When Zr2Ti3Ir (R-3m) is calculated with r2SCAN meta-GGA, the magnitude of e²qQ/h at the Ti site is 16.7 MHz and the frequency of the uppermost Ti NQR line is 3.50 MHz.

We ran r2SCAN meta-GGA on CaCuAsO4 (Imma) and found that its magnitude of e²qQ/h at the Cu site is 48.8 MHz, its frequency of the uppermost Cu NQR line is 27.8 MHz, its principal component of the electric field gradient at the arsenic site is -9.91 ×10²¹ V/m², its EFG asymmetry (As) is 0.69, its magnitude of e²qQ/h at the As site is 74.5 MHz and its frequency of the uppermost As NQR line is 40.1 MHz.